Formula & Symmetry & System & Theory & Remark & Substitution energy [eV] \\
\hline
HfCu$_2$Se$_2$Te & P-1 & substitutional I on the Se site (next to 3 Cu and 1 Hf), sublattice concentration 1/8 & r2SCAN+D3(BJ)-ATM & - & 1.04 \\
Sn$_2$Ni$_9$Sb & P4/mmm & substitutional Pt on the Ni site (site 4 of 4), sublattice concentration 1/36 & r2SCAN+rVV10 & doubtful: it includes the strain energy of another functional's geometry & -0.19 \\
4H-tin(IV) sulfide & P6$_3$mc & substitutional Be on the Sn site, sublattice concentration 1/8 & r2SCAN+rVV10 & - & 0.59 \\
ordered AlAs$_{0.8}$Sb$_{0.2}$ & Cm & substitutional Te on the As site (site 2 of 4), sublattice concentration 1/20 & HSE06 & doubtful: it includes the strain energy of another functional's geometry & 1.43 \\